First-principles data

Ag5InSr (space group I-4m2, #119); SCAN; N(E) within ~0.2 eV of EF 0.355 states/eV per atom
zinc metagermanate ilmenite; PBEsol; lowest zone-center optical phonon frequency (negative if imaginary) 125.8 cm^-1; average ε∞ 4.466; direction-averaged n(0) 2.113
AlCo3Ta2 (space group Cmmm, #65); PET-OMat-S (machine-learned potential); atomic volume 13 A^3/atom
LiSTeY (space group R-3m, #166); HSE12; elastic tensor component C13 32.87 GPa; elastic tensor component C33 77.64 GPa; elastic tensor component C44 27.49 GPa; VRH Poisson's ratio 0.316; polycrystalline longitudinal sound velocity 4.267 km s⁻¹; transverse wave speed cT in a polycrystalline solid 2.212 km s⁻¹
BaInPtSn2 (space group Imm2, #44); PBEsol; elastic Debye temperature θD 199.1 K
InPd2Pt (space group P4/mmm, #123); SCAN (remark: doubtful: it includes the strain energy of another functional's geometry); E_form -0.5 eV per atom
magnesium metaphosphate (MgP2O6) (space group C2/m, #12); PBEsol (remark: doubtful); hole effective mass (harmonic mean over directions) 1.914 m_e
CuHf2Mo (space group P4/mmm, #123), in the Hf2MoPt lattice; r2SCAN; N(E) within ~0.2 eV of EF 0.866 states/eV per atom; average vF 4.121 10⁵ m/s; directionally averaged bare plasma frequency 5.125 eV; unscreened plasma energy in the basal plane 5.160 eV; intraband plasma energy for polarisation parallel to the c axis 5.054 eV; product of resistivity and electron mean free path, averaged over directions 8.831 10⁻¹⁶ Ω m²